(11-20)-oriented ordered Mg₀.₂₅Cd₀.₇₅S₀.₂₅Te₀.₇₅ surface (P3m1), slab thickness = 8.9 Å
functional: DFT-HSE06
calculated lowest direct bandgap: 2.559 eV